Calculated properties

1. BaPt2Al2 (space group P4/nmm), (100) surface, 6.6 Å film: GGA-PBEsol surface energy per unit area 0.9 J m⁻²